Calculated properties

Q: What does DFT (PBEsol) give for As2 Ga5 In1 N4 [P1] (remark: without LO-TO splitting)?
A: The ω_max(Γ) is 592 cm^-1.

Task: estimate the SevenNet-l3i5 (machine-learned potential) result for Ag3 Au3 Sn2 [P-6m2] (remark: without LO-TO splitting).
Answer: ω_max(Γ) 133 cm^-1